With r2SCAN, we obtain for CrB-type YSi an absorptive part ε2 of the interband dielectric function averaged from 800 to 2500 nm of 16. Calculations on YRuPtSi2 (I-4m2, tetragonal) with r2SCAN yield an absorptive part ε2 of the interband dielectric function averaged from 800 to 2500 nm of 26.